compound, space group, case, functional, remark, electron effective mass [electron masses]
ordered WS1.5Se0.5, Imm2, -, rev-vdW-DF2, doubtful, 0.51
InAlO3, R3c, +0.5% biaxial strain in the (11-20) plane, PBEsol, -, 0.28
In6Se5S, -, "atomically thin sheet, +2% uniaxial strain along a shortest lattice vector, other dimensions held", r2SCAN, -, 0.20
Mg2ZnO3, P-6m2, +1% biaxial strain in the (0001) plane, PBE, -, 0.29
ordered Sn0.2Si0.8C, P3m1, +2% uniaxial strain along [1-100], GFN1-xTB (tight binding), doubtful, 0.75
BAlN2, P-6m2, -, r2SCAN, -, 0.51
BaMgTe2O7, Ama2, -1.5% uniaxial strain along [100], PBE, -, 1.13
ordered RbBr0.75Cl0.25, Im-3m, -, PBEsol, -, 0.32